DFT results

Formula & Space group & Case & Functional & Result & expt. \\
\hline
α-Co & P6$_3$/mmc & - & WC & magnetic moment 1.55 μB/atom & saturation moment per atom = 1.72 μB (from saturation magnetisation) \\
In$_2$SeS & - & two-dimensional crystal & PBE+D3(BJ) & formation energy -0.48 eV/atom & - \\